NbKSe2 (P63/mmc)
functional: r2SCAN+rVV10
magnetic moment per atom: 0.00 μ_B/atom

CuLi2BN2 (I4/mmm)
functional: HSE06
magnetic moment per atom: 0.00 μ_B/atom

Sn2I3Br (R-3m)
functional: r2SCAN+rVV10
magnetic moment per atom: 0.00 μ_B/atom

Pt2Ba (P6/mmm)
functional: r2SCAN+rVV10
magnetic moment per atom: 0.00 μ_B/atom

AgLi3S2 (Ibam)
functional: r2SCAN+rVV10
magnetic moment per atom: 0.00 μ_B/atom

Be(BF4)F (I212121)
functional: r2SCAN+rVV10
magnetic moment per atom: 0.00 μ_B/atom

Al2Rh3Mg2 (R-3m)
functional: r²SCAN
magnetic moment per atom: 0.00 μ_B/atom

tetragonal Fe2B (I4/mcm)
functional: r²SCAN
magnetic moment per atom: 1.55 μ_B/atom
lab value: saturation moment per atom 1.27 μB (CuAl2 type)

TlLa3N (Pm-3m)
functional: PBEsol
magnetic moment per atom: 0.00 μ_B/atom

ThZrSn (I4/mmm)
functional: PBE
magnetic moment per atom: 0.00 μ_B/atom

SnAlCaN3 (R3m)
functional: r²SCAN
magnetic moment per atom: 0.00 μ_B/atom

Li2AgSb (F-43m)
functional: HSE06
magnetic moment per atom: 0.00 μ_B/atom

Zn(HSO4)2 (P21/c)
functional: r²SCAN
magnetic moment per atom: 0.00 μ_B/atom

Li3AlF6 (C2)
functional: r²SCAN
magnetic moment per atom: 0.00 μ_B/atom

Os2TaTi (Fm-3m)
functional: PBE
magnetic moment per atom: 0.00 μ_B/atom

BeZn3Te4 (R3m)
functional: r2SCAN+rVV10
magnetic moment per atom: 0.00 μ_B/atom

SnPd2Mg (I4/mmm)
functional: r²SCAN
magnetic moment per atom: 0.00 μ_B/atom

Be5Ni6Si4 (P31m)
functional: r²SCAN
magnetic moment per atom: 0.00 μ_B/atom

BeTa2 (I4/mcm)
functional: r²SCAN
magnetic moment per atom: 0.00 μ_B/atom

CaGa2S4 (Cccm)
functional: r²SCAN
magnetic moment per atom: 0.00 μ_B/atom

alpha-gallium germanium telluride
functional: r2SCAN+D4
magnetic moment per atom: 0.00 μ_B/atom

Th2HgN2Se2 (P-4m2)
functional: HSE06
magnetic moment per atom: 0.00 μ_B/atom

LuBF6 (P-42m)
functional: r²SCAN
magnetic moment per atom: 0.00 μ_B/atom

Ir2CaGe2 (I4/mmm)
functional: r2SCAN+rVV10
magnetic moment per atom: 0.00 μ_B/atom

InY2KTe4 (R-3m)
functional: r2SCAN+rVV10
magnetic moment per atom: 0.00 μ_B/atom

CdBeSi2As4 (I-4)
functional: r2SCAN+rVV10
magnetic moment per atom: 0.00 μ_B/atom

Zr5Pb3As (P63/mcm)
functional: r²SCAN
magnetic moment per atom: 0.00 μ_B/atom

Tl4I6O6 (P-1)
functional: r2SCAN+rVV10
magnetic moment per atom: 0.00 μ_B/atom

MgLi2SiTe4 (I-42m)
functional: r2SCAN+rVV10
magnetic moment per atom: 0.00 μ_B/atom

NbNaN2 (R-3m)
functional: r2SCAN+rVV10
magnetic moment per atom: 0.00 μ_B/atom

ZnIBr (Cc)
functional: r2SCAN+rVV10
magnetic moment per atom: 0.00 μ_B/atom

Sn3RbSbTe5 (Cm)
functional: r²SCAN
magnetic moment per atom: 0.00 μ_B/atom